cubic ScAuBa2O6 (Fm-3m) | r2SCAN | K0 151 GPa
monoclinic PuYbSi2O7 (C2) | r2SCAN+U | total magnetic moment per atom 0.00 μB per atom
monoclinic Au2Mg3Y2 (C2/m) | r2SCAN | K0 68 GPa
Na3AsS4 (I-43m) | HSE06 | theoretical E_gap 2.69 eV